rhombohedral BaFeO3 [R3m]; r2SCAN+U; energy gain of the FM state over the most stable alternative spin configuration: -63 meV per magnetic atom